With HSE06, we obtain for the germanium-niobium pair (Ge_Zr–Nb_Zr) in monoclinic ZrO₂ (ground-state structure at each charge state q) (remark: the supercell may bias an open shell's anisotropy; not checked against measurements) a hydrostatic strain-induced shift in formation energy for charge state q = -2 at ΔV/V = -1.5%, with EF at the valence band maximum of 146 meV, a hydrostatic strain-induced shift in formation energy for charge state q = -2 at ΔV/V = +1.5%, with EF at the valence band maximum of -112 meV, a ΔE_form (-2% biaxial strain, (001) plane, q = -2, EF at VBM) of 329 meV, a ΔE_form (+2% biaxial strain, (001) plane, q = -2, EF at VBM) of -321 meV, a strain-induced shift in formation energy for charge state q = -2 with EF at the valence band maximum, uniaxial stress along [100], ε = -1% of 126 meV and a strain-induced shift in formation energy for charge state q = -2 with EF at the valence band maximum, uniaxial stress along [100], ε = +1% of -126 meV.
With HSE06, we obtain for Al on Si's site next to Al on Si's site in 4H-SiC [P63mc] (in its lowest form at each charge) (remark: the spin is unsure; not checked against measurements) a ΔE^f (q = 0, hydrostatic, ΔV/V0 = -1.5%) of 158 meV, a ΔE^f (q = 0, hydrostatic, ΔV/V0 = +1.5%) of -157 meV, a change in defect formation energy at -2% biaxial strain in the (001) plane for charge state 0 of 196 meV, a ΔE_form (-1% strain, uniaxial stress ∥ [100], q = 0, most stable orientation) of 22 meV and a ΔE_form (+1% strain, uniaxial stress ∥ [100], q = 0, most stable orientation) of -64 meV.
With HSE06, we obtain for Pt on Sn's site in rutile SnO2 [P42/mnm] (in its lowest form at each charge) (remark: not checked against measurements) a ΔE^f (q = 0, hydrostatic, ΔV/V0 = -1.5%) of -76 meV, a ΔE^f (q = 0, hydrostatic, ΔV/V0 = +1.5%) of 74 meV, a change in defect formation energy at -2% biaxial strain in the (001) plane for charge state 0 of -148 meV, a change in defect formation energy at +2% biaxial strain in the (001) plane for charge state 0 of 143 meV, a strain-induced shift in formation energy for charge state q = 0, uniaxial stress along [100], ε = -1% of -16 meV and a strain-induced shift in formation energy for charge state q = 0, uniaxial stress along [100], ε = +1% of 15 meV.
With HSE06, we obtain for the aluminum-selenium pair (Al_Si–Se_Si) in diamond cubic Si [No. 227] (ground-state structure at each charge state q) a hydrostatic strain-induced shift in formation energy for charge state q = +1 at ΔV/V = -1.5%, with EF at the valence band maximum of 86 meV, a hydrostatic strain-induced shift in formation energy for charge state q = +1 at ΔV/V = +1.5%, with EF at the valence band maximum of -85 meV, a change in defect formation energy at -2% biaxial strain in the (001) plane, most favorable orientation, charge state +1, Fermi level at the VBM of 226 meV, a change in defect formation energy at +2% biaxial strain in the (001) plane, most favorable orientation, charge state +1, Fermi level at the VBM of 13 meV, a strain-induced shift in formation energy for the lowest-energy defect orientation, uniaxial stress along [110], -1% strain, q = +1, EF = E_VBM of 101 meV and a strain-induced shift in formation energy for the lowest-energy defect orientation, uniaxial stress along [110], +1% strain, q = +1, EF = E_VBM of 0 meV.
With HSE06, we obtain for the beryllium-phosphorus pair (Be_Ga–P_N) in wurtzite GaN [No. 186] (ground-state structure at each charge state q) (remark: not checked against measurements) a hydrostatic strain-induced shift in formation energy for charge state q = +1 at ΔV/V = -1.5%, with EF at the valence band maximum of 129 meV, a hydrostatic strain-induced shift in formation energy for charge state q = +1 at ΔV/V = +1.5%, with EF at the valence band maximum of -134 meV, a ΔE_form (-2% biaxial strain, (001) plane, q = +1, EF at VBM) of 140 meV, a ΔE_form (+2% biaxial strain, (001) plane, q = +1, EF at VBM) of -100 meV, a strain-induced shift in formation energy for the lowest-energy defect orientation, uniaxial stress along [100], -1% strain, q = +1, EF = E_VBM of -55 meV and a strain-induced shift in formation energy for the lowest-energy defect orientation, uniaxial stress along [100], +1% strain, q = +1, EF = E_VBM of -108 meV.
Calculations on tin at the cadmium position (Sn_Cd) in zinc-blende CdTe (ground-state structure at each charge state q) with HSE06 (remark: not checked against measurements) yield a ΔE^f (q = 0, hydrostatic, ΔV/V0 = -1.5%) of 77 meV, a ΔE^f (q = 0, hydrostatic, ΔV/V0 = +1.5%) of -75 meV, a change in defect formation energy at -2% biaxial strain in the (001) plane for charge state 0 of 62 meV, a change in defect formation energy at +2% biaxial strain in the (001) plane for charge state 0 of -78 meV, a strain-induced shift in formation energy for charge state q = 0, uniaxial stress along [110], ε = -1% of 14 meV and a strain-induced shift in formation energy for charge state q = 0, uniaxial stress along [110], ε = +1% of -22 meV.
With HSE06, we obtain for the boron-phosphorus pair (B_Si–P_Si) in sinoite (Si₂N₂O) (ground-state structure at each charge state q) (remark: not checked against measurements) a ΔE^f (q = 0, hydrostatic, ΔV/V0 = -1.5%) of -100 meV, a ΔE^f (q = 0, hydrostatic, ΔV/V0 = +1.5%) of 102 meV, a change in defect formation energy at +2% biaxial strain in the (001) plane for charge state 0 of 15 meV, a strain-induced shift in formation energy for charge state q = 0, uniaxial stress along [100], ε = -1% of 59 meV and a strain-induced shift in formation energy for charge state q = 0, uniaxial stress along [100], ε = +1% of -74 meV.
With HSE06, we obtain for Mg on Hf's site next to W on Hf's site in HfZrO4 [Pc] (an ordered alloy, in its lowest form at each charge) (remark: the supercell may bias an open shell's anisotropy; not checked against measurements) a hydrostatic strain-induced shift in formation energy for charge state q = -2 at ΔV/V = -1.5%, with EF at the valence band maximum of -12 meV, a hydrostatic strain-induced shift in formation energy for charge state q = -2 at ΔV/V = +1.5%, with EF at the valence band maximum of 11 meV, a ΔE_form (-2% biaxial strain, (001) plane, q = -2, EF at VBM) of -115 meV, a ΔE_form (+2% biaxial strain, (001) plane, q = -2, EF at VBM) of 29 meV, a strain-induced shift in formation energy for charge state q = -2 with EF at the valence band maximum, uniaxial stress along [100], ε = -1% of -61 meV and a strain-induced shift in formation energy for charge state q = -2 with EF at the valence band maximum, uniaxial stress along [100], ε = +1% of 47 meV.